compound	symmetry	theory	result
HfVO$_{4}$	P$\bar{4}$2$_{1}$m	mBEEF	max. atomic spin moment m$_{s}$ 1.089 Bohr magnetons
Mg$_{3}$ZnN$_{2}$O	P4/mmm	PBEsol	atomic volume 11.1 Å³/atom
Ag$_{3}$Cu$_{7}$	C2/m	PET-MAD-S 1.6 (machine-learned potential)	heat of formation 0.10 eV/atom
Mn$_{2}$Fe$_{2}$Co$_{3}$	R3m	PBEsol	calculated energy gap 0.00 eV